HfO2 + 12.5 at.% Sc (cation basis), orthorhombic Pbca, antipolar, with 3.12% of O sites empty to balance the dopant charge (polar-phase (111) in-plane lattice, ε∥ = 0%, this phase in its lowest-energy epitaxial orientation, single quasirandom Hf28Sc4O62 supercell) was studied in LDA (remark: not checked against measurements), where its pseudocubic lattice parameter, shortest axis equals 4.979 Å, its bpc (apc ≤ bpc ≤ cpc) equals 5.008 Å and its maximum pseudocubic lattice parameter equals 5.157 Å.
Within r2SCAN, HfO2 + 6.25 at.% Gd (cation basis), orthorhombic Pbca, antipolar, with 1.56% of O sites empty to balance the dopant charge (polar-phase (001) in-plane lattice, ε∥ = -1%, this phase in its lowest-energy epitaxial orientation, single quasirandom Hf30Gd2O63 supercell) (remark: not checked against measurements) is found to have a pseudocubic lattice parameter, shortest axis of 4.999 Å, a bpc (apc ≤ bpc ≤ cpc) of 5.119 Å and a maximum pseudocubic lattice parameter of 5.214 Å.
Within r2SCAN, Hf0.5Zr0.5O2 + 12.5 at.% Ho (cation basis), orthorhombic Pbca, antipolar, with 3.12% of O sites empty to balance the dopant charge (no applied stress, one SQS realization with cell contents Hf14Zr14Ho4O62) (remark: not checked against measurements) is found to have a pseudocubic lattice parameter, shortest axis of 5.075 Å, a bpc (apc ≤ bpc ≤ cpc) of 5.139 Å and a maximum pseudocubic lattice parameter of 5.269 Å.
ZrO2 + 6.25 at.% Lu (cation basis), orthorhombic Pbca, antipolar, with 1.56% of O sites empty to balance the dopant charge (polar-phase (001) in-plane lattice, ε∥ = -2%, this phase in its lowest-energy epitaxial orientation, single quasirandom Zr30Lu2O63 supercell) was studied in r²SCAN+rVV10 (remark: not checked against measurements), where its pseudocubic lattice parameter, shortest axis equals 4.970 Å, its bpc (apc ≤ bpc ≤ cpc) equals 5.169 Å and its maximum pseudocubic lattice parameter equals 5.277 Å.
Ca/W-codoped ZrO2 in the antipolar Pbca phase, 6.25 cation% Ca and 6.25 cation% W (no applied stress, one SQS realization with cell contents Zr28Ca2W2O64) was studied in PBEsol (remark: not checked against measurements), where its pseudocubic lattice parameter, shortest axis equals 5.029 Å, its bpc (apc ≤ bpc ≤ cpc) equals 5.082 Å and its maximum pseudocubic lattice parameter equals 5.244 Å.
Tm-doped tetragonal (P42/nmc) Hf0.5Zr0.5O2 with Tm on 12.5% of cation sites and compensating vacancies on 3.12% of O sites (no applied stress, one SQS realization with cell contents Hf14Zr14Tm4O62) was studied in HSE06 (remark: not checked against measurements; the tetragonal cell is distorted, and is tetragonal only on average), where its pseudocubic lattice parameter, shortest axis equals 5.107 Å, its bpc (apc ≤ bpc ≤ cpc) equals 5.111 Å and its maximum pseudocubic lattice parameter equals 5.142 Å.
Within LDA, polar orthorhombic (Pca21) HfO2 with Er on 6.25% of the cation sites and compensating vacancies on 1.56% of the O sites (clamped to the polar phase's (001) plane at 0% biaxial strain, in its own lowest orientation, one quasi-random Hf30Er2O63 cell) (remark: not checked against measurements) is found to have a pseudocubic lattice parameter, shortest axis of 4.991 Å, a bpc (apc ≤ bpc ≤ cpc) of 5.025 Å and a maximum pseudocubic lattice parameter of 5.193 Å.
polar orthorhombic Hf0.5Zr0.5O2 (space group 29) with cation-site Lu at 6.25% and compensating O vacancies on 1.56% of the O sublattice (polar-phase (001) in-plane lattice, ε∥ = +2%, this phase in its lowest-energy epitaxial orientation, single quasirandom Hf15Zr15Lu2O63 supercell) was studied in r²SCAN+rVV10 (remark: not checked against measurements), where its pseudocubic lattice parameter, shortest axis equals 4.993 Å, its bpc (apc ≤ bpc ≤ cpc) equals 5.152 Å and its maximum pseudocubic lattice parameter equals 5.360 Å.
the tetragonal (P42/nmc) phase of HfO2 with cation-site Gd on 12.5% of cation sites and anion-site F on 6.25% of anion sites (no applied stress, one SQS realization with cell contents Hf28Gd4O60F4) was studied in HSE06 (remark: not checked against measurements; the tetragonal cell is distorted, and is tetragonal only on average), where its pseudocubic lattice parameter, shortest axis equals 5.125 Å, its bpc (apc ≤ bpc ≤ cpc) equals 5.143 Å and its maximum pseudocubic lattice parameter equals 5.220 Å.
polar orthorhombic Hf0.5Zr0.5O2 (space group 29) with cation-site Sr at 6.25% and compensating O vacancies on 3.12% of the O sublattice (polar-phase (111) in-plane lattice, ε∥ = +2%, this phase in its lowest-energy epitaxial orientation, single quasirandom Hf15Zr15Sr2O62 supercell) was studied in PBEsol (remark: not checked against measurements; the best-oriented polar phase is strongly distorted), where its pseudocubic lattice parameter, shortest axis equals 5.103 Å, its bpc (apc ≤ bpc ≤ cpc) equals 5.133 Å and its maximum pseudocubic lattice parameter equals 5.254 Å.
Sc-doped monoclinic ZrO2 (P21/c) with Sc on 12.5% of cation sites and charge-compensating vacancies on 3.12% of O sites (polar-phase (001) in-plane lattice, ε∥ = -2%, this phase in its lowest-energy epitaxial orientation, single quasirandom Zr28Sc4O62 supercell) was studied in LDA (remark: not checked against measurements), where its pseudocubic lattice parameter, shortest axis equals 4.924 Å, its bpc (apc ≤ bpc ≤ cpc) equals 5.045 Å and its maximum pseudocubic lattice parameter equals 5.351 Å.
Within HSE06, tetragonal (P42/nmc) ZrO2 with Si on 3.12% of the cation sites and Sn on 3.12% of the cation sites (stress-free, one quasi-random Zr30SiSnO64 cell) (remark: not checked against measurements) is found to have a pseudocubic lattice parameter, shortest axis of 5.067 Å, a bpc (apc ≤ bpc ≤ cpc) of 5.070 Å and a maximum pseudocubic lattice parameter of 5.221 Å.
Pbcn-phase HfO2 with Al and P substituting 9.38% and 9.38% of the cations, respectively (no applied stress, one SQS realization with cell contents Hf26Al3P3O64) was studied in r2SCAN (remark: not checked against measurements), where its pseudocubic lattice parameter, shortest axis equals 4.873 Å, its bpc (apc ≤ bpc ≤ cpc) equals 5.054 Å and its maximum pseudocubic lattice parameter equals 5.457 Å.